hydroxylated m-HfO2(-111) (2.3 terminal OH nm⁻², 2.3 bridging OH nm⁻²), reaction O-H* + BBr3 → O-BBr2* + HBr (first ligand exchange), 1.31 nm² supercell by r2SCAN+rVV10 (remark: the saddle covers only a later part of the step; charges from the smooth valence density) => Bader charge of the reacting B atom at the transition state 1.92 e, Bader charge of the reacting Br atom at the transition state -0.66 e